Simulation summary

Formula & Space group & Case & Method & Remark & Result \\
\hline
LaSi2 & #141 & C_i center & LAK + defect scattering theory & not checked against measurements & Tr(Δρ0)/(3c) (c → 0) 25.2 μΩ cm per at.% \\
gas-phase reaction Rh(iPr-amd)(cod) + H2 → RhH(cod) + HiPr-amd & - & cod: 1,5-cyclooctadiene, iPr-amd: N,N'-diisopropylacetamidinato & transition-state theory on PBE0-D3(BJ) & not checked against measurements; the saddle lies below the separated products; oxidative addition wasn't searched & log10 of the pseudo-first-order rate coefficient (s⁻¹) at 200 °C under 100 Pa of the co-reactant -3.5; log10 of the pseudo-first-order rate coefficient (s⁻¹) at 300 °C under 100 Pa of the co-reactant -2.3; log10 of the pseudo-first-order rate coefficient (s⁻¹) at 400 °C under 100 Pa of the co-reactant -1.4 \\